Calculated properties

Calculations on gaseous WCl(NH2) (name: amidochlorotungsten) with G0W0@ωB97X-D3(BJ)//ωB97X-D3(BJ) (remark: not checked against measurements; a ground state's spin is unsure) yield a binding energy of occupied level 7, counted from the highest, with levels of like energy grouped of 11.5 eV, a binding energy of occupied level 8, counted from the highest, with levels of like energy grouped of 11.8 eV, a binding energy of occupied level 9, counted from the highest, with levels of like energy grouped of 12.2 eV, a binding energy of occupied level 10, counted from the highest, with levels of like energy grouped of 12.5 eV, a binding energy of occupied level 11, counted from the highest, with levels of like energy grouped of 14.4 eV and a binding energy of occupied level 12, counted from the highest, with levels of like energy grouped of 14.7 eV.
With G0W0@ωB97X-D3(BJ)//ωB97X-D3(BJ), we obtain for gaseous CoS2 (name: cobalt disulfide) (remark: not checked against measurements; a ground state's spin is unsure) a binding energy of occupied level 7, counted from the highest, with levels of like energy grouped of 10.9 eV, a binding energy of occupied level 8, counted from the highest, with levels of like energy grouped of 11.0 eV, a binding energy of occupied level 9, counted from the highest, with levels of like energy grouped of 11.3 eV, a binding energy of occupied level 10, counted from the highest, with levels of like energy grouped of 11.5 eV, a binding energy of occupied level 11, counted from the highest, with levels of like energy grouped of 11.6 eV and a binding energy of occupied level 12, counted from the highest, with levels of like energy grouped of 11.9 eV.
With G0W0@ωB97X-D3(BJ)//ωB97X-D3(BJ), we obtain for gaseous AsMe2(tBu) (name: (tert-butyl)dimethylarsine) a binding energy of occupied level 7, counted from the highest, with levels of like energy grouped of 13.9 eV, a binding energy of occupied level 8, counted from the highest, with levels of like energy grouped of 14.1 eV, a binding energy of occupied level 9, counted from the highest, with levels of like energy grouped of 14.7 eV, a binding energy of occupied level 10, counted from the highest, with levels of like energy grouped of 15.1 eV, a binding energy of occupied level 11, counted from the highest, with levels of like energy grouped of 15.4 eV and a binding energy of occupied level 12, counted from the highest, with levels of like energy grouped of 17.0 eV.
Calculations on gaseous TiOCl (name: chlorooxotitanium) with G0W0@ωB97X-D3(BJ)//ωB97X-D3(BJ) (remark: not checked against measurements) yield a binding energy of occupied level 7, counted from the highest, with levels of like energy grouped of 12.7 eV, a binding energy of occupied level 8, counted from the highest, with levels of like energy grouped of 23.6 eV and a binding energy of occupied level 9, counted from the highest, with levels of like energy grouped of 27.0 eV.
Calculations on gaseous SeH(OSiMe3) (name: hydrido(trimethylsiloxo)selenium) with G0W0@ωB97X-D3(BJ)//ωB97X-D3(BJ) yield a binding energy of occupied level 7, counted from the highest, with levels of like energy grouped of 13.7 eV, a binding energy of occupied level 8, counted from the highest, with levels of like energy grouped of 14.2 eV, a binding energy of occupied level 9, counted from the highest, with levels of like energy grouped of 14.4 eV, a binding energy of occupied level 10, counted from the highest, with levels of like energy grouped of 14.6 eV, a binding energy of occupied level 11, counted from the highest, with levels of like energy grouped of 15.0 eV and a binding energy of occupied level 12, counted from the highest, with levels of like energy grouped of 16.5 eV.
With G0W0@ωB97X-D3(BJ)//ωB97X-D3(BJ), we obtain for gaseous GeMe3(vinyl) (name: trimethyl(vinyl)germane) a binding energy of occupied level 7, counted from the highest, with levels of like energy grouped of 14.5 eV, a binding energy of occupied level 8, counted from the highest, with levels of like energy grouped of 15.2 eV, a binding energy of occupied level 9, counted from the highest, with levels of like energy grouped of 16.4 eV and a binding energy of occupied level 10, counted from the highest, with levels of like energy grouped of 18.9 eV.
With G0W0@ωB97X-D3(BJ)//ωB97X-D3(BJ), we obtain for gaseous pyrrolidine a binding energy of occupied level 7, counted from the highest, with levels of like energy grouped of 16.0 eV, a binding energy of occupied level 8, counted from the highest, with levels of like energy grouped of 17.1 eV, a binding energy of occupied level 9, counted from the highest, with levels of like energy grouped of 19.2 eV and a binding energy of occupied level 10, counted from the highest, with levels of like energy grouped of 20.0 eV.
Calculations on gaseous CoMe (name: methylcobalt) with G0W0@ωB97X-D3(BJ)//ωB97X-D3(BJ) (remark: not checked against measurements) yield a binding energy of occupied level 7, counted from the highest, with levels of like energy grouped of 10.7 eV, a binding energy of occupied level 8, counted from the highest, with levels of like energy grouped of 13.4 eV, a binding energy of occupied level 9, counted from the highest, with levels of like energy grouped of 13.5 eV and a binding energy of occupied level 10, counted from the highest, with levels of like energy grouped of 21.2 eV.